Calculated properties

Formula; Space group; Theory; Remark; Mixing energy relative to Na2Ag2TeSe and Na2Au2TeSe in the P4mm structure [meV/atom]
Na4Ag3AuTe2Se2; Fmm2; PET-MAD-S 1.6 (machine-learned potential); doubtful: the cell and its end members may not have kept one structure; -3.321